First-principles data

4H-SiC(11-20) surface covered with nitrided SiO2, Si atom (bonded to 4 C at 1.88 to 1.94 Å; 3.4 Å from the defect's centre; 3.7 Å into the 4H-SiC from the interface) at interstitial H (charge +1; 3.3 Å into the 4H-SiC from the interface) in a stack; r²SCAN ΔSCF on HSE06 geometries (remark: atoms' shifts narrowly missed their lab check; one small model of the interface; the frozen core made Si's shifts 12% too large in test molecules); defect-induced shift in the Si 2p binding energy of the same atom: 0.51 eV
SiO2 on Si(001), Si atom (bonded to 3 Si at 2.31 to 2.34 Å and 1 In at 2.52 Å; bonded to the added In; 5.2 Å into the Si from the interface) at In on Si's site with added H (charge 0; 3.2 Å into the Si from the interface) in a stack; HSE06 ΔSCF (remark: atoms' shifts narrowly missed their lab check; one small model of the interface; the frozen core made Si's shifts 12% too large in test molecules); Si 2p core-level binding-energy shift ΔE_B from the average peak position inside the pristine silicon: -0.42 eV